First-principles data

With PBEsol, we obtain for In2Mg2Se5 (space group P-3m1) (compare: mixture) a PBEsol band gap of 0.54 eV.
Calculations on FeCo3Ni3 (space group R3) (double counting: fixed, bands: r2scan, kelvin: 600, wavelength: 5000) with r²SCAN+DMFT at 600 K with a fixed double counting yield a paramagnetic gap from the DMFT optics calculation of 0.0 eV, a 5000 nm optical reflectivity within DMFT of 90 %, an absorption coefficient at a wavelength of 5000 nm from dynamical mean-field theory of 45.9 per μm, a DMFT optical spectral weight below 0.5 eV relative to band theory of 72 %, a share of incident solar energy absorbed by a flat surface in DMFT of 26.4 % and a visible light transmittance of a 10 nm metal film (DMFT) of 23 %.
Calculations on Ti3Zn2O8 (space group P6_3mc) with r²SCAN+U yield a four-phonon scattering fraction for heat-carrying modes at 300 K from the Boltzmann transport equation with r2SCAN+U of 14.3 %.
Calculations on Sr2Ge3O8 (space group C2/m) with TASK yield a calculated E_g,dir^TASK − E_g,fund^TASK of 0.36 eV.
With r²SCAN, we obtain for Ti3SiO8 (space group P-43m) a volumetric mass density of 4.59 g cm⁻³, an energy above the lowest-energy combination of other phases of 166 meV per atom and a cohesive energy (E_coh) of 6.54 eV atom⁻¹.
Calculations on orthorhombic perovskite HfCaO3 with r²SCAN yield a clamped-ion dielectric permittivity ε(∞) of 4.09, a frequency of the softest optical mode at the Brillouin-zone center of 86 cm^-1, a highest phonon frequency at Γ with the non-analytical term correction of 794 cm^-1, a mean wavenumber of the polar vibrational modes of 157 cm^-1 and a lowest principal value of static ε_r of 24.5.
Calculations on ThBa3Te7 (space group Imm2) with r²SCAN+rVV10 yield a shear modulus of 16 GPa and a Young's modulus of 42 GPa.
With r²SCAN, we obtain for Fe2NdGe2(103) (space group I4/mmm) a workfunction of 3.87 eV.
Calculations on the (11-2) surface of In2Sn (space group C2/m) with r²SCAN+rVV10 yield a workfunction of 4.14 eV.
Calculations on MnZn3Se4 (space group P-43m) with Boltzmann equation in r²SCAN yield a relative coherence contribution to the lattice thermal conductivity at 300 K (BTE, r2SCAN) of 1.53 % and a mean ratio of phonon line width to phonon frequency at 300 K (DFT-BTE, r2SCAN) of 1.05 %.
Calculations on Cu2ZnO4 (space group I41/amd) with r²SCAN yield a net magnetic moment μ of 0.00 Bohr magnetons per atom.
Calculations on Al2Ca3As4 (space group C2/c) with HSE06 yield a calculated E_gap of 1.73 eV.